First-principles data

With r²SCAN, we obtain for α-O4Sr2V (I4/mmm) a least plasma energy over polarisations of 0.38 eV, a ratio of the second-greatest to the greatest of the three principal plasma energies of 1, a share of sunlight that a flat surface absorbs of 77 %, a transmittance of daylight through a film 10 nm thick of 88 %, a plasmonic quality −ε1/ε2 at 633 nm of 0.00 and a reflectance at 633 nm of 13 %.

With r²SCAN+rVV10, we obtain for Ca3LiTe4 (Pm-3m) (wavelength: 633, thickness: 10) a least plasma energy over polarisations of 1.94 eV, a ratio of the second-greatest to the greatest of the three principal plasma energies of 1, a width of the clear window above the lowest plasmon of 0.00 eV, a reflectance at 633 nm of 11 %, a plasmonic quality −ε1/ε2 at 633 nm of 0.00 and a lightness L* of 45.